DFT results

With MACE-MPA-0 (machine-learned potential), we obtain for Bi2Sb (space group C2/m) (+2% uniaxial strain along [001], other dimensions held) a strain energy of 1.886 meV per atom and a σ (uniaxial, tension positive) of 0.842 GPa.

Calculations on orthorhombic SnSiO₄ (space group Cmmm, No. 65) with PBE yield a heat of formation of -1.86 eV per atom.

With PBE, we obtain for LaLuO3 (space group P3m1) a lattice constant a of 3.786 Å, a unit cell dimension c of 17.96 Å, a theoretical density of 8.089 g cm⁻³, an average nearest-neighbour interatomic distance of 2.331 Å, a shortest center-to-vertex distance in the O coordination polyhedron of 2.188 Å and a maximum first-shell bond length around oxygen of 3.157 Å.

Calculations on trigonal Pb₂ZnSTe₂ (space group P3m1, No. 156) with PBEsol (remark: doubtful) yield an average electron effective mass of 0.21 m_0.